Compound, Symmetry, System, Method, Remark, Specific surface energy [J/m2]
ordered PbSe0.6Te0.4(100) slab, "C2/m, no. 12", 6.4 Å thick film, vdW-DF, doubtful: it includes the strain energy of another functional's geometry, 0.5
Li3Ag(0001) slab, "P63/mmc, no. 194", 4.6 Å thick film, PBEsol, -, 0.7
AuCu2Sn(100) slab, "Ama2, no. 40", 6.5 Å thick film, PBE, doubtful: it includes the strain energy of another functional's geometry, 0.7
zirconium orthosilicate(110) slab, "F-43m, no. 216", 8.8 Å thick film, PBE, doubtful: it includes the strain energy of another functional's geometry, 1.4
RbScO2, R-3m, "(11-20) surface, 9.6 Å film", PBE, doubtful: it includes the strain energy of another functional's geometry, 0.6
orthorhombic lanthanum scandate(001) slab, -, 8.5 Å thick film, MACE-MPA-0+D3(BJ) (machine-learned potential), -, 1.5
monoclinic aluminium niobate(100) slab, "C2/m, no. 12", 5.8 Å thick film, PBE, -, 0.5
Na2ThF6, P-62m, "(10-10) surface, 15.6 Å film", r2SCAN, -, 0.3
NbSiC2(11-20) slab, "R3m, no. 160", 9.6 Å thick film, AM05, doubtful: it includes the strain energy of another functional's geometry, 1.9
InScNBi, P3m1, "(11-20) surface, 3.6 Å film", PW91, doubtful: it includes the strain energy of another functional's geometry, 0.1
ordered InGa0.5Al0.5O3(11-20) slab, "R-3, no. 148", 10.5 Å thick film, PBEsol, -, 1.0
InAl2N2P(11-20) slab, "P3m1, no. 156", 5.2 Å thick film, AM05, doubtful: it includes the strain energy of another functional's geometry, 1.1
ilmenite-type magnesium metatitanate(0001) slab, -, 14.0 Å thick film, rigid-ion Morse (force field), -, 2.2
LiFeO2, I41/amd, "(001) surface, 4.1 Å film", CHGNet 0.3.0 (machine-learned potential), -, 0.6
Ca2Au2Pb(100) slab, "P4/mbm, no. 127", 4.0 Å thick film, r2SCAN, doubtful: it includes the strain energy of another functional's geometry, 0.8
ordered Ge0.25Si0.75O2(001) slab, "Immm, no. 71", 9.1 Å thick film, rigid-ion Morse (force field), -, 1.9
ordered MgS0.5Se0.5(110) slab, "P4/mmm, no. 123", 10.6 Å thick film, LDA, doubtful: it includes the strain energy of another functional's geometry, 0.6
ordered Sc0.8In0.2N(100) slab, "C2/m, no. 12", 9.2 Å thick film, PET-MAD-S 1.6 (machine-learned potential), -, 3.5
MgSnCS(11-20) slab, "R3m, no. 160", 3.8 Å thick film, MACE-MPA-0 (machine-learned potential), -, 0.4
InGaNSb(11-20) slab, "R3m, no. 160", 7.8 Å thick film, PBEsol, -, 0.3
ScGaO3(11-20) slab, "R3c, no. 161", 10.3 Å thick film, PET-OMAD-S (machine-learned potential), -, 1.3
Zn3SSe2, Cmc21, "(100) surface, 17.6 Å film", PBEsol, -, 0.4
ordered PbTe0.5S0.5(11-20) slab, "R-3m, no. 166", 8.7 Å thick film, LDA, doubtful: it includes the strain energy of another functional's geometry, 0.4
CdZnTe2, P3m1, "(11-20) surface, 8.8 Å film", WC, doubtful: it includes the strain energy of another functional's geometry, 0.2